PBE predicts that antiperovskite Ti$_{3}$InN has a magnetization M of 0.00 μB per atom.
r2SCAN gives RbTeF$_{5}$ (Ima2) a magnetization M of 0.00 μB per atom.
r2SCAN predicts that Hf$_{2}$Mo$_{3}$Os (P6$_{3}$/mmc) has a magnetization M of 0.00 μB per atom.
optB86b-vdW gives Cs$_{2}$SeBr$_{6}$ (P$\bar{3}$m1) a magnetization M of 0.00 μB per atom.
r2SCAN+U gives CaMo$_{2}$O$_{4}$ (Fd$\bar{3}$m) a magnetization M of 0.00 μB per atom.
PBE predicts that HgCr$_{2}$S$_{4}$ (Fd$\bar{3}$m) has a magnetization M of 0.86 μB per atom. Experimentally, it has a saturation moment per atom of 0.764 μB (spinel).
r2SCAN+rVV10 gives Y$_{3}$SbTe$_{2}$Cl$_{2}$ (Cmmm) a magnetization M of 0.00 μB per atom.
r2SCAN gives VMo (Cmmm) a magnetization M of 0.00 μB per atom.